Calculated properties

With r²SCAN+rVV10//rev-vdW-DF2, we obtain for the reaction Zr(CH3)Cl3* → ZrCl3* + CH3* on Al-terminated D023-ZrAl3(110) (remark: the same calculation in rev-vdW-DF2 missed its lab check; the saddle has no imaginary mode on a rigid slab) a forward barrier Ea,fwd, referenced to the adsorbed reactant of 0.73 eV.

With r²SCAN, we obtain for an O atom (bonded to 4 Zn; 3.94 Å from the defect) at an O vacancy (charge 0; the missing O was bonded to 3 In and 1 Zn; nearest metals In at 1.8 Å, In at 2.0 Å, Zn at 2.5 Å, In at 2.7 Å and In at 3.5 Å) in amorphous In-Zn mixed oxide with a molar In-to-Zn ratio of 1:3 (remark: not checked against measurements; a learned potential made the glass; it may ionize in a larger cell; with the core hole its sign may differ) an initial-state contribution to the O 1s binding energy shift from the average over O atoms in the defect-free film of 0.09 eV and a ΔEB(O 1s, initial state) with respect to the same site in the defect-free cell of 0.34 eV.

With harmonic transition-state theory on r²SCAN+rVV10//rev-vdW-DF2, we obtain for RhCl(PF3)2* + Al* → Rh(PF3)2* + AlCl* on Rh(111) predosed to 11.4 Al per nm² (A = 1.57 nm²) (remark: the same calculation in rev-vdW-DF2 missed its lab check on clean surfaces' barriers; the surface itself rearranges; the layer rearranges into a lower form than its reference; an adsorbed state may be short-lived; it may split as it lands; the layer has a lower arrangement that the search missed; the layer rearranges into a higher form than its reference, and a lower one may exist; the search may have missed a lower arrangement of the layer; no saddle, as the path falls straight to the products; the slab's lower magnetic state isn't used; may be too fast, as any rise to the separated fragments isn't counted) a base-10 logarithm of the per-site forward rate constant in s⁻¹ at 200 °C and unit coverages of 10.4, a base-10 logarithm of the per-site forward rate constant in s⁻¹ at 300 °C and unit coverages of 10.7 and a base-10 logarithm of the per-site forward rate constant in s⁻¹ at 400 °C and unit coverages of 11.0.

With HISS, we obtain for interstitial O near the interface of amorphous SiO2 on amorphous InGaZnO4 (1.2 Å into the amorphous InGaZnO4 from interface 1, bonded to 1 In + 1 O at charge +2, bonded to 2 Ga + 1 In at charge -2) (remark: one site in one model; the defect moves or rebonds away from this site; the same calculation in HSE06 missed its lab check) a +1/0 CTL referenced to the VBM of amorphous InGaZnO4 of 1.58 eV.

Calculations on Pca2₁ Hf0.5Zr0.5O2 with 3.12% Sr on cation sites, compensated by vacancies on 1.56% of O sites ((111) film, -2% biaxial strain, Zr16Hf15SrO63 SQS cell, homogeneous polarization switching via Pbcm with O crossing the cation planes) with PBEsol (remark: not checked against measurements) yield an energy barrier for polarization reversal of 131.7 meV per formula unit, a total energy change on polarization reversal with the dopant configuration frozen of -0.3 meV per formula unit and a half the switched polarization along c of 63.4 μC/cm².

With harmonic transition-state theory on r²SCAN+rVV10//rev-vdW-DF2, we obtain for the Ni(CH2CHCH2)2* → Ni(CH2CHCH2)(CH2CCH2)* + H* step on Ni-terminated δ-Ni2Si(100), indexed with b < a < c, at an Si precoverage of 13.4 nm⁻² (A = 1.05 nm²) (remark: the same calculation in rev-vdW-DF2 missed its lab check on clean surfaces' barriers; the surface itself rearranges; the barrier may be far too high, as the path may not begin at the reactant's lowest pose; DFT didn't follow the whole path; may be too fast, as any rise to the separated fragments isn't counted) a log₁₀ of the forward rate constant kf (s⁻¹) at 200 °C of -6.5, a log₁₀ of the forward rate constant kf (s⁻¹) at 300 °C of -3.2 and a log₁₀ of the forward rate constant kf (s⁻¹) at 400 °C of -0.9.

Calculations on the etch step (*Ge)2(*GeBr)GeBr + Br2(g) → (*Ge)2GeBr2 + *GeBr2 (Br2 breaking the Ge-Ge dimer bond) on Ge(100)-(2×1):Br with one Br per dimer atom (in-plane cell area of 1.28 nm²) with HSE06-D3(BJ)//r²SCAN+rVV10 with a ωB97M-V cluster correction (remark: r2SCAN+rVV10 missed its lab check on barriers; a lower path may exist) yield a forward barrier from the adsorbed state of 0.90 eV, a transition state energy ETS referenced to the free reactants of 0.68 eV and an activation energy of the reverse reaction of 1.13 eV.

Calculations on ZnTe (F-43m) with Sb on 3.12% of the Te sites (5.6×10²⁰ cm⁻³) (periodic array of neutral dopants, at the undoped r2SCAN+rVV10 lattice, no spin-orbit coupling) with LAK on r²SCAN geometries (remark: the same calculation in HSE06 missed its lab check) yield an optical band gap widening of 0.160 eV, a hole optical mass of 0.536 m0 and an intraband plasma frequency of 1.20 eV.

Calculations on Zr diffusion along the Σ13 (320)[001] symmetric tilt grain boundary in fcc Cu with r²SCAN (remark: this method missed its lab check) yield an activation energy for migration of the Zr–vacancy pair on Cu sites along [001] of 1.44 eV, an activation energy for migration of the Zr–vacancy pair on Cu sites along [2-30] of 2.14 eV and a Zr interstitial(cy) migration barrier along [001] of 1.83 eV.

With harmonic transition-state theory on r²SCAN+rVV10//rev-vdW-DF2, we obtain for Al(CH3CH(CH2)CH3)(CH2CHCH2)* → Al(CH2CHCH2)* + CH3CH(CH2)CH3* on the Al-terminated Ni2Al3(10-11) surface (remark: the same calculation in rev-vdW-DF2 missed its lab check on barriers) a log₁₀ of the forward rate constant kf (s⁻¹) at 200 °C of 3.4, a log₁₀ of the forward rate constant kf (s⁻¹) at 300 °C of 5.0, a log₁₀ of the forward rate constant kf (s⁻¹) at 400 °C of 6.1 and a log₁₀(k_−1/s⁻¹), reverse step, per site with θ = 1 for each reacting adsorbate, T = 300 °C of 3.4.

Calculations on the product complex of the gas-phase ligand exchange Ir(hfac)(CO)2 + SiH2Cl2 → IrCl(CO)2 + SiH2ClOC(CF3)(CHC(CF3)(O)) (singlet; hfac: hexafluoroacetylacetonate) with ωB97X-D3(BJ) yield a Si-O bond distance (bond that forms during the reaction) of 1.80 angstrom and a Mayer bond order (MBO) of the Si–O bond created during the reaction of 1.44.

Calculations on an In-for-Cd substitution paired with a P-for-Te substitution in sphalerite-type CdTe (charge 0, atom: P with 1 In at 2.51 Å and 3 Cd at 2.55 Å, part of the defect) with r²SCAN yield a ground-state q_Bader(P) of -0.80 e.

Calculations on GaN(10-10) whose top Ga and N atoms carry one NH2 and one H respectively, after F has displaced 4.1 NH2 per nm² (cell area 0.99 nm²) with HSE06//r²SCAN+rVV10 yield a modification-induced vacuum level shift, measured against the potential deep inside the slab of 1.56 eV.

With LDA, we obtain for wurtzite ZnO co-doped with Na (16.7% of cation sites) and Y (16.7% of cation sites) (zero stress, one Zn32Na8Y8O48 special quasirandom structure (SQS), single-domain) (remark: the same calculation in r2SCAN+rVV10 missed its lab check; functionals disagree widely) a film piezoelectric modulus d33,f under substrate clamping, along c of 11.49 pm/V.

With PBEsol, we obtain for vanadium diffusing interstitially in zinc-blende GaP (space group F-43m, #216) (path: the lowest for long-range travel, charge 0) (remark: not checked against measurements) a lowest eigenvalue of the saddle-point elastic dipole tensor relative to the orientation-averaged ground state (positive for lattice expansion) of 1.7 eV, an intermediate principal value of the saddle-point elastic dipole tensor relative to the orientation-averaged ground state (positive = expansive) of 6.2 eV and a highest principal value of the activation elastic dipole tensor (saddle point minus orientation-averaged ground state, positive for expansion) of 6.2 eV.

With ωB97X-D3(BJ), we obtain for the gas-phase proton-transfer reaction Hf(NH2)2I2 + NH3 → Hf(NH2)3I + HI a length of the reacting Hf–I bond in the first reactant of 2.69 angstrom, a Mayer bond index for the Hf-I bond that reacts in the first reactant of 1.09, a Hf Hirshfeld charge (first reactant) of 0.61 e, a length of the reacting H–N bond in the second reactant of 1.01 angstrom and a MBO of the reacting H–N bond in reactant 2 of 1.00.

With HSE06 ΔSCF on r²SCAN+rVV10 geometries, we obtain for a Ta atom (in Cl4Ta; bonded to 4 Cl, and to O and F of the surface) of reacted TaCl5 (split into Cl4Ta (on F, O and Zn) and Cl (on Zn)) on fluorinated ZnO(10-10) (wurtzite) with F at 11.9 per nm² (θ = 0.75 nm⁻²) (remark: not checked against measurements; the surface is metastable, as it has a lower form; other products may be lower; less sure, as electrons probably drifted into a level that the hole pulls down; functionals disagree widely; less sure for a transition metal in a compound) a XPS chemical shift of Ta 4f7/2 vs. Ta bonded to 5 Cl in TaCl5(g) of 0.32 eV.

With HSE06, we obtain for a Sc-for-Hf substitution paired with an O vacancy in ZrHfO4 (space group Pc, #7) (O site, CN = 2 Hf + 1 Zr, ⟨d⟩ = 2.11 Å, M = 0 μB (q = +1) and 1 μB (q = 0)) (remark: the host also self-traps holes; such barriers missed their lab check, and real ones can be far lower) a classical hole capture barrier at charge 0 from the configuration coordinate diagram of 2.21 eV and a nonradiative hole capture barrier in the Marcus approximation, charge state 0 before capture of 2.01 eV.

Calculations on a C atom (bonded to 3 H and Pt; one of 3 alike) of intact adsorbed Pt(MeCp)Me3 on adsorbate-free Co(0001) (θ = 1.19 nm⁻²) with PBEsol ΔSCF on r²SCAN+rVV10 geometries (remark: its lab check passed, but had no case like this; at best metastable, as a reacted form is lower; the hole is probably overscreened in this small cell; a charge-transfer final state, so the main line may lie higher) yield a C 1s binding energy (referenced to the Fermi level, calibrated to one measured line) of 284.27 eV.

With HSE06, we obtain for a Ru-for-Ti substitution in antiferrodistortive TiSrO3 (charge +2, spin 1, about C1 symmetry, nucleus: O with 1 Ru at 1.91 Å, 1 Ti at 2.09 Å and 3 Sr at 2.75 to 2.79 Å, 1.91 Å from the atom with the most spin) (remark: some of the distortion may be the host's own) an integrated p spin density inside the atomic PAW sphere of 0.137 electrons.

With r²SCAN+rVV10, we obtain for the reaction HF(g) → HF(surface, split or whole) on diamond(111), with one H on each top C atom, after adsorbing 2.3 HF per nm² (0.88 nm² cell) (remark: this method missed its lab check on metals; a rebuilt layer, which a real surface needn't reach) an integral reaction energy at this coverage, averaged from zero coverage of 1.11 eV and an average reaction energy from 1.1 per nm² to this coverage of -0.42 eV.

With r²SCAN, we obtain for an H atom (of a hydroxyl; nearest O at 0.987 and 2.39 Å; its O has In at 2.23 Å (which has 5 O), In at 2.24 Å (6 O), In at 2.27 Å (6 O); H at 1.62 Å) at two interstitial H from a split H2 (charge 0; as one H on metal and a hydroxyl; the metals nearest to either H are In at 1.8 Å, In at 2.6 Å, In at 2.6 Å, In at 2.6 Å and In at 2.7 Å) in amorphous In-Ga-Zn oxide (In:Ga:Zn = 4:1:1) (remark: such values missed their lab check, which had only other elements; a learned potential made the glass) a ²H quadrupolar coupling constant (C_Q) of 0.239 MHz and an electric field gradient asymmetry parameter of 0.05.

Calculations on the etch step *OH + *OH → *O + H2O(g) (H2O forming from OH and a neighbouring OH; once the site has reacted with 2 HCl) on bare α-Al2O3(1-102) (1.22 nm² cell) with r²SCAN+rVV10 (remark: charges from the smooth valence density) yield a q_Bader(reacting H) at the TS of 0.67 e.

Calculations on gaseous GeMe2(NMe2) (name: (dimethylamido)dimethylgermanium) with G0W0@ωB97X-D3(BJ)//ωB97X-D3(BJ) (remark: not checked against measurements) yield a vertical ionization energy from occupied level 7 (counted from the HOMO, degenerate levels as one) of 11.4 eV, a vertical ionization energy from occupied level 8 (counted from the HOMO, degenerate levels as one) of 13.0 eV, a vertical ionization energy from occupied level 9 (counted from the HOMO, degenerate levels as one) of 13.9 eV, a vertical ionization energy from occupied level 10 (counted from the HOMO, degenerate levels as one) of 14.2 eV, a vertical ionization energy from occupied level 11 (counted from the HOMO, degenerate levels as one) of 14.8 eV and a vertical ionization energy from occupied level 12 (counted from the HOMO, degenerate levels as one) of 15.1 eV.